pristine Ir(111), band of the antisymmetric C-H stretch of CH3 bonded to Ir (2 modes per cell) at the reacting site after the step GaMe3 → GaMe2* + Me*, 1.0 nm² per periodic cell / r2SCAN+rVV10 (remark: not checked against measurements; the product may have lower forms) / infrared intensity (per cell, field normal to the surface) 0.0 km/mol
H elimination from adsorbed SiH$_{3}$CH$_{3}$ to adsorbed SiH$_{2}$CH$_{3}$ on Si-terminated RhSi(011) (MnP-type, lattice axes b < a < c) carrying 8.8 Cl/nm², slab cell with a surface area of 1.58 nm² / rev-vdW-DF2 (remark: this method missed its lab check on clean surfaces' barriers; it binds differently on the clean surface) / energy of the transition state less that on the clean surface, both relative to the gas 0.19 eV
Ge, C-N pair ($\mathrm{C_{Ge}}$–$\mathrm{N_{Ge}}$), at the measured lattice, charge -3, C1 symmetry, local vibrational mode: the 2nd highest of 5, an asymmetric Ge-C-Ge stretch / DFT-PBEsol / harmonic wavenumber (64-site cell, one k-point) 575 cm-1
HCOOH* → CHOH* + O* on Ru(10$\bar{1}$5) with 2.2 trimethylenemethane units per nm² preadsorbed, 1.35 nm² cell, tmm: trimethylenemethane / rev-vdW-DF2 (remark: this method missed its lab check on clean surfaces' barriers; the layer rearranges into a lower form than its reference; the layer has a lower arrangement that the search missed; counts from the reactant's rearranged layer; the search may have missed a lower arrangement of the layer) / reverse activation barrier from the separately adsorbed products 1.46 eV
Si0.5Ge0.5(100), with OH on each dimer's Si and H on its Ge, on alternate sides of the row, band of the symmetric C-H stretch of CH3 bonded to Si (3 modes per cell) at the reacting site after the step O-H* + SiMe3(NMe2) → O-SiMe3* + HNMe2, 1.2 nm² cell / r2SCAN+rVV10 (remark: one random arrangement of the alloy; the product may have lower forms) / harmonic wavenumber of the band's lowest mode 2990 cm-1 / harmonic wavenumber of the band's highest mode 3016 cm-1
single V atom on free-standing monolayer 1H-WS$_{2}$ with one S of the top layer substituted by O, deposited from above, final relaxed position / r2SCAN+rVV10 (remark: this method missed its lab check) / height above the sheet's mid-plane 2.26 Å
gaseous IrO2I, name: iododioxoiridium / binary-encounter-Bethe (BEB) theory on G0W0 levels//ωB97X-D3(BJ) (remark: not checked against measurements) / peak total electron-impact ionization cross section 13.0 Å² / electron energy at the peak of the ionization cross section 75 eV
tetragonal polymorph of Hf$_{0.5}$Zr$_{0.5}$O$_{2}$ (P42/nmc) with 3.12% of its cation sites taken by Mg and 6.25% by Ta, unstressed, disorder represented by a single Zr$_{15}$Hf$_{14}$Ta$_{2}$MgO$_{64}$ quasirandom cell / r2SCAN+rVV10 (remark: the tetragonal cell is distorted, and is tetragonal only on average) / effective coordination number of Ta 5.6 / mean bond length of Ta 1.991 Å / effective coordination number of Hf 6.6 / mean bond length of Hf 2.131 Å / effective coordination number of Zr 6.6 / mean bond length of Zr 2.147 Å
amorphous SiO2 with 4.1 F per nm², etch step (*O)SiF3 + F(g) → *O• + SiF4(g) (F• breaking the last Si-O back bond, from the Si side; once the site has reacted with 2 HF), at a site where one Si atom starts bonded to F at 1.56, F at 1.57, F at 1.57, O at 1.60 Å, 1.45 nm² cell / r2SCAN+rVV10 (remark: one patch of a glass that a learned potential made; one site of one small amorphous model; the surface is metastable, as it has a lower form) / zero-point correction to the adsorption energy before reaction 0.01 eV / zero-point correction to the reaction energy (from the separated reactants to the separated products) -0.01 eV
4H-SiC, B-H pair ($\mathrm{B_{C}}$–$\mathrm{H_{i}}$), C(k) site, total magnetization 1 μ_B (q = -1) and 0 μ_B (q = -2) / hybrid DFT (HSE06) (remark: one charge is never the lowest (negative U); the pair isn't bound at some charges; from an extrapolated curve; such values missed their lab check) / relaxation energy (charge -2, from the geometry of charge -1) 1.71 eV
tetragonal polymorph of ZrO$_{2}$ (P42/nmc) with 12.5% of its cation sites taken by Sc and 6.25% by Mo, unstressed, disorder represented by a single Zr$_{26}$Sc$_{4}$Mo$_{2}$O$_{64}$ quasirandom cell / HSE06 on r2SCAN+rVV10 geometries (remark: the same calculation in r2SCAN+rVV10 missed its lab check) / energy relative to the polar Pca21 phase -7.3 meV per formula unit
zircon-type ZrSiO$_{4}$, F-La pair ($\mathrm{F_{O}}$–$\mathrm{La_{Zr}}$), charge 0, atom: Si with 3 O at 1.59 Å and 1 F at 1.65 Å, 1.7 Å from the defect / HSE06 ΔSCF on r2SCAN geometries (remark: such values missed their lab check; the frozen core may make Si's shifts 10 to 20% too large) / core-level Si 2p binding-energy shift (relative to the perfect crystal) 0.97 eV
amorphous InGaZnO_x (In/Ga/Zn molar ratio 10/1/1), O atom (bonded to 3 In and 1 Zn; 3.91 Å from the defect) at interstitial H (charge -1; as H on metal; nearest metals In at 1.9 Å, In at 2.1 Å, Ga at 2.3 Å, Ga at 2.6 Å and In at 2.8 Å) / HSE06 on r2SCAN geometries (remark: such values missed their lab check; a learned potential made the glass; usually not the lowest form at this charge) / quadrupole coupling C_Q of ¹⁷O -2.74 MHz
transformation of H$_{2}$O$_{2}$ plus Hf(OH)$_{3}$(NH$_{2}$) into NH$_{3}$ plus Hf(OH)$_{3}$(OOH) under aqueous conditions, 1 M in pure H2O, no dissociation, no explicit solvent waters / DLPNO-CCSD(T)/CBS//B3LYP-D4 plus ωB97M-V/SMD solvation (remark: checked against only a few measurements) / Gibbs energy of reaction at 25 °C -78.5 kJ/mol
cubic BN, Co at an interstitial site, in the most stable geometry along its diffusion pathway / hybrid DFT (HSE06) (remark: a rival form or path lies close; not checked against measurements) / relaxation volume (charge +1, Fermi level at the valence band top) 13.8 Å³ / relaxation volume (charge +1, Fermi level at the conduction band bottom) 14.4 Å³
the aqueous cleavage of the In-O bond of In(OH)F(H2O)-OIn(OH)2(H2O) (a cluster model of In2O3) by HF, 3 further explicit waters, etchant at 1 mol/L, a path on which the metal first binds the new group / ωB97M-V/C-PCM//B3LYP-D4 (remark: this method missed its lab check; the change with temperature is unreliable; the metal has fewer neighbors than in many solids, so may react far more easily than its film; the metal may hold too few waters; ωB97M-V's barriers on metals are below measured ones; forms with a further bridge, which can be much lower, were left out) / log10 of the Eyring rate per bond in s⁻¹ (80 °C, 1 mol/L of etchant) 5.5
H$_{2}$O adsorbed on the Mo(321) surface at an ethylbenzene precoverage of 1.2 nm⁻², 1.67 nm² cell, PhEt: ethylbenzene / optB88-vdW//rev-vdW-DF2 (remark: the same calculation in rev-vdW-DF2 missed its lab check on clean surfaces) / adsorption energy (negative if bound) -0.85 eV
added In atom in a-La$_{2}$Si$_{2}$O$_{7}$, defect charge +1, E$_{F}$ at mid-gap, mean over cells (lowest-energy site in each) / PBEsol on r2SCAN geometries (remark: not checked against measurements; a learned potential made the glass) / solution energy (against bulk In) 0.57 eV / solution energy (against a free In atom) -2.15 eV
substitutional Rh on one Si site 0.4 Å below the Si-terminated NbSi$_{2}$(10$\bar{1}$2) surface / BEEF-vdW on rescaled rev-vdW-DF2 geometries (remark: the same calculation in rev-vdW-DF2 missed its lab check on pure metals) / substitution energy (Rh taken from solid Rh, Si returned to solid Si) 0.58 eV / segregation energy (from the like site 4.1 Å deep, negative if this site is favored) -0.81 eV
monoclinic HfO2 in P21/c, La on Hf's site next to Zr on Hf's site, charge -1 / DFT (r2SCAN) / Bader charge of O (one atom 4.2 Å from the defect's centre) -1.35 e / Bader charge of O (one atom 4.3 Å from the defect's centre) -1.34 e
ferromagnetic Ni(111) slab with one Pt-for-Ni substitution 2.0 Å below the surface / BEEF-vdW on rescaled rev-vdW-DF2 geometries (remark: the same calculation in rev-vdW-DF2 missed its lab check on pure metals) / substitution energy (Pt taken from solid Pt, Ni returned to ferromagnetic solid Ni) -0.03 eV / segregation energy (from the like site 4.0 Å deep, negative if this site is favored) 0.09 eV
second transition state in the aqueous oxidation of the Si-Si bond of SiHF-Si on an edge of a ten-atom cage cut from silicon and capped with H, as on a (100) face (a cluster model of silicon) by H2SO5, 3 further explicit waters, etchant at 1 mol/L, its parts already together, multistep oxidation; at this point: Si-O forms, Si-Si breaks, O-O breaks and H transfer / ωB97M-V/SMD//B3LYP-D4 / Si-Si Wiberg bond order (bond to the leaving group) 0.76 / intrinsic atomic orbital charge on the central Si 0.91 e / intrinsic atomic orbital charge on the leaving Si 0.02 e
aqueous oxidation of the Si-P bond of SiH2(OH)-PH2 (a cluster model of phosphorus-doped silicon) by H2O2 with HCl, 3 extra waters included explicitly, relative to the preassociated etchant at 1 M, multistep oxidation path / ωB97M-V/C-PCM//B3LYP-D4 (remark: this method missed its lab check) / Gibbs energy of the reactant complex relative to the separated reactants (25 °C) 16.9 kJ/mol / Gibbs energy of the first transition state relative to the separated reactants (Si-O forms and 2 H transfers, 25 °C) 53.8 kJ/mol / Gibbs energy of the intermediate relative to the separated reactants (adduct, 25 °C) 48.7 kJ/mol / Gibbs energy of the second transition state relative to the separated reactants (P-O forms, Si-P breaks, O-O breaks and H transfer, 25 °C) 98.6 kJ/mol / Gibbs energy of the product complex relative to the separated reactants (25 °C) -412.0 kJ/mol
AlN(0001), with three F for every four top Al atoms, surface Al atom (bonded to 3 N; 2.1 Å below the adsorbate-free surface's top heavy atom) beside intact adsorbed AlMe3, coverage 1.00 per nm² / PBEsol ΔSCF on r2SCAN+rVV10 geometries (remark: its lab check passed, but had no case like this; the slab has an unscreened polarization field; the slab's own field lowers the top's lines by roughly 0.55 eV against the substrate's; its calibration, in a metal, may not carry over; a bond of the surface opens) / core-level Al 2p3/2 binding energy (from the vacuum level of the adsorbate-free surface, calibrated to one measured line) 80.61 eV
TiB2 in P6/mmm, AlB2-type structure, in shear on (10-10) along [-12-10], other stresses relaxed / RPBE / true shear stress (at 35% shear strain) 43.1 GPa
the reaction TaI5* → TaI4* + I* on Al-terminated Al3Ta(110) precovered with 17.2 H per nm², 1.4 nm² cell / RPBE//rev-vdW-DF2 (remark: the surface itself rearranges; the search may have missed a lower arrangement of the layer; may include a further rebuilding of the surface; any barrier to entering the layer is left out) / energy of the transition state relative to the gas-phase reactant -0.17 eV
amorphous HfO2 on amorphous In3GaZn2O8, Ga atom (bonded to 3 O at 1.85 to 1.97 Å and 1 Zn at 2.48 Å; 1.4 Å from the defect's centre; 1.1 Å into the amorphous In3GaZn2O8 from the interface) at an O vacancy (charge 0; 0.5 Å into the amorphous In3GaZn2O8 from the interface) in a stack / HSE06 ΔSCF (remark: atoms' shifts narrowly missed their lab check; one small model of the interface) / core-level Ga 2p binding-energy shift (relative to the mean line inside the amorphous In3GaZn2O8 without the defect) -0.33 eV
single indium vacancy near the interface of fully strained In$_{0.5}$Ga$_{0.5}$As on (001)-oriented InP, 2.2 Å into the In$_{0.5}$Ga$_{0.5}$As from interface 1, site bonded to 4 As / hybrid DFT (HSE06) (remark: one site in one model; one charge is only metastable; the defect moves or rebonds away from this site; not converged with the cell's size; this method missed its lab check) / vertical level above valence band of In0.5Ga0.5As (charge +1 to 0) 1.14 eV / relaxation energy after the vertical transition (charge +1 to 0) 0.41 eV / vertical level above valence band of In0.5Ga0.5As (charge 0 to +1) 0.32 eV / relaxation energy after the vertical transition (charge 0 to +1) 0.42 eV / mass-weighted displacement ΔQ between the charge states (+1/0) 5.7 amu^½ Å
gas-phase dissociation WHEt5⁻ (rearranged) → WHEt4 + C2H5⁻ / ωB97M-V//ωB97X-D3(BJ) (remark: not checked against measurements) / dissociation energy at 0 K 3.01 eV
bare Rh(111), band of the antisymmetric C-H stretch of CH3 bonded to two Rh (one mode per cell) at the reacting site after the step OMe* → O* + CH3* (earlier: OMe is adsorbed alone), 1.0 nm² cell / rev-vdW-DF2 (remark: such values missed their lab check in r2SCAN+rVV10; the product may have lower forms) / harmonic wavenumber 3007 cm-1
F⁻-mediated splitting of Ti(OH)$_{3}$-OTi(OH)$_{3}$ (TiO$_{2}$ model cluster) at its Ti–O bond under aqueous conditions, 2 additional explicit water molecules, 1 M etchant, alternative to the lowest pathway found, incoming group binds to the metal first / PBE0-D3(BJ)/SMD//B3LYP-D4 (remark: this method missed its lab check; the metal has fewer neighbors than in many solids, so may react far more easily than its film; the metal may hold too few waters; ωB97M-V's barriers on metals are below measured ones; forms with a further bridge, which can be much lower, were left out) / Gibbs energy barrier at 25 °C (largest rise from the reactants or any minimum reached first) 46.7 kJ/mol
gaseous ZnH(iPr), name: hydrido(isopropyl)zinc / binary-encounter-Bethe (BEB) theory on G0W0 levels//ωB97X-D3(BJ) (remark: this method missed its lab check) / peak total electron-impact ionization cross section 12.5 Å²